crystal	method	remark	adsorption energy relative to the free atom (negative = bound) [eV]
a single W adatom on Ru(0001) with Co in a quarter of its top layer	GGA-PBEsol	the same calculation in r2SCAN+rVV10 missed its lab check on metal adatoms; the added element's arrangement is assumed	-7.671
individual Cu adatom on Cu(100) with a 25% monolayer coverage of O	RPBE	the same calculation in r2SCAN+rVV10 missed its lab check on metal adatoms; the added element's arrangement is assumed	-2.216